Calculated properties

* unpassivated a-HfO2 slab without adsorbates, reaction Ru(tmm)(CO)3 → Ru(tmm)(CO)2* + CO (Ru(tmm)(CO)3 = tricarbonyl(trimethylenemethane)ruthenium), A = 1.19 nm² per cell: r²SCAN+rVV10 (remark: this method missed its lab check on barriers; one patch of a glass that a learned potential made; the adsorbed molecule has a nearly broken bond) ΔE‡ (from the adsorbed state) 1.39 eV
* O-covered TiN(111) (1 ML O in the sites the next N layer would occupy), 1/3 of the O carrying H, bis(ethylcyclopentadienyl)ruthenium adsorbed on a full inhibitor layer of 3-hexyne (bound by hexyne + H* → C6H11*; 3.1 per nm²), less one molecule per cell,, A = 1.62 nm² per cell: r²SCAN+rVV10 (remark: not checked against measurements) non-dissociative adsorption energy (negative if bound) -0.61 eV
* bare Cu(111), reaction HfCpCl3 → Hf(C5H5)Cl2* + Cl* (HfCpCl3 = trichloro(cyclopentadienyl)hafnium) at a full inhibitor layer of acetic acid (bound by AcOH → C2H3O2* + ½ H2; 6.7 per nm²), less one molecule per cell,, 1.48 nm² cell, gas at 10 Pa: transition-state theory on rev-vdW-DF2//r²SCAN+rVV10 (remark: not checked against measurements; from a constrained structure, not a true saddle; the inhibitors move aside, over an unknown barrier; the top may be a constrained point on the way into the layer; with estimated vibrations) lg(k_rev/s⁻¹), T = 250 °C 12.4, lg(rf / s⁻¹) per site, reverse reaction excluded, T = 250 °C 3.1
* SiO2 (amorphous, dried, strained exposed Si, 1.4 free OH/nm²), methoxo(methyl)bis(methylcyclopentadienyl)hafnium adsorbed, A = 1.45 nm² per cell: transition-state theory on optB88-vdW//r²SCAN+rVV10 (remark: not checked against measurements; one patch of a glass that a learned potential made; the slab has a lower form) molecular desorption activation energy from the local Arrhenius slope at 250 °C 2.09 eV, 150 °C rate constant for desorption as the intact molecule, as log10(k/s⁻¹) -3.1, 250 °C rate constant for desorption as the intact molecule, as log10(k/s⁻¹) 1.7, 350 °C rate constant for desorption as the intact molecule, as log10(k/s⁻¹) 4.9, 450 °C rate constant for desorption as the intact molecule, as log10(k/s⁻¹) 7.2
* Ru(0001) surface covered by disordered RuO2 with 3.8 OH/nm² (Ru native-oxide model), reaction hexyne → C6H10* (in which the surface's O-H bond parts; hexyne = 3-hexyne), A = 1.57 nm² per cell: optB88-vdW//r²SCAN+rVV10 (remark: r2SCAN+rVV10 missed its lab check on barriers; its electronic state is in doubt; one patch of a glass that a learned potential made; the saddle covers only part of the step) ΔE‡ (from the adsorbed state) 0.82 eV, apparent barrier (transition state vs. separated reactants) -0.41 eV
* clean W(110), reaction Hf(NMe2)4 → C8H23HfN4* + H* (by C-H scission; Hf(NMe2)4 = tetrakis(dimethylamido)hafnium) at a full inhibitor layer of (tert-butyl)(dimethylamino)dimethylsilane (bound by SiMe2(tBu)(NMe2) → SiC8H20N* + ½ H2; 2.0 per nm²), A = 1.48 nm² per cell: r²SCAN+rVV10 (remark: not checked against measurements; the inhibitors move aside, over an unknown barrier) apparent barrier (transition state vs. separated reactants) 1.66 eV, ΔE‡ (from the adsorbed state) 2.41 eV, change in transition-state energy on inhibition, inhibited minus uninhibited, most favourable site on each surface 5.28 eV
* clean Ru(0001), reaction [C5H6O2]H* + CoCp2 → [C5H6O2]Co(C5H5)* + CpH (CoCp2 = bis(cyclopentadienyl)cobalt) at a full inhibitor layer of acetylacetone (enol) (bound by Hacac → C5H7O2* + ½ H2; 2.5 per nm²), less one molecule per cell,, A = 1.57 nm² per cell: r²SCAN+rVV10 (remark: not checked against measurements; a structure isn't fully relaxed; from a constrained structure, not a true saddle) apparent barrier (transition state vs. separated reactants) 1.28 eV, ΔE‡ (from the adsorbed state) 2.40 eV
* bare cubic TaN(100), distorted, reaction Ru(EtCp)(dmpd) → Ru(EtCp)* + dmpd* (Ru(EtCp)(dmpd) = (2,4-dimethylpentadienyl)(ethylcyclopentadienyl)ruthenium), 1.54 nm² cell: rev-vdW-DF2//r²SCAN+rVV10 (remark: not checked against measurements; its electronic state is in doubt; the ideal slab's distortion is peculiar to this cell) reaction energy from the separated reactants to the adsorbed products -3.18 eV
* Si(100)-(2×1), with one H on each dimer atom, carrying the product of Si-H* + MoCp2H2 → Si-MoH2(C5H5)* + CpH, H2 adsorbed, A = 1.18 nm² per cell: optB88-vdW//r²SCAN+rVV10 (remark: not checked against measurements; the precursor's own reaction is doubtful) non-dissociative adsorption energy (negative if bound) -0.07 eV
* amorphous WO3 surface bearing 4.1 OH groups per square nanometer, a model of the native oxide on W metal, reaction Ru(PhEt)(Et-chd) → C16H21Ru* + H* (by C-H scission; Ru(PhEt)(Et-chd) = (1-ethyl-1,4-cyclohexadiene)(ethylbenzene)ruthenium), 10 Pa gas pressure, 1.46 nm² cell: transition-state theory on r²SCAN+rVV10 (remark: this method missed its lab check on sticking probabilities; a lower path may exist; an electron probably moves on adsorption; crowded by its periodic images; one patch of a glass that a learned potential made; the adsorbed molecule is an ion; the path runs on past a lower product; the path was followed in a higher electronic state; the product can fall back, so it assumes a further step that takes 1 s; with estimated vibrations) base-10 logarithm of the per-site net rate in s⁻¹ at 150 °C, assuming no competing reactions -16.2, base-10 logarithm of the per-site net rate in s⁻¹ at 250 °C, assuming no competing reactions -15.8, base-10 logarithm of the per-site net rate in s⁻¹ at 350 °C, assuming no competing reactions -15.6, base-10 logarithm of the per-site net rate in s⁻¹ at 450 °C, assuming no competing reactions -15.5
* amorphous MoO3 with 4.1 OH per nm² (a model of molybdenum's native oxide), carrying the product of O-H* + MoO2(acac)2 → O-MoO2(acac)* + Hacac, reaction MoO2(acac)* + H2 → (MoO2(acac)·H2)* (with its H-H bond parted), 1.46 nm² cell: optB88-vdW//r²SCAN+rVV10 (remark: not checked against measurements; from a constrained structure, not a true saddle; one patch of a glass that a learned potential made; the precursor's own reaction is doubtful) ΔE‡ (from the adsorbed state) 1.88 eV, apparent barrier (transition state vs. separated reactants) 1.76 eV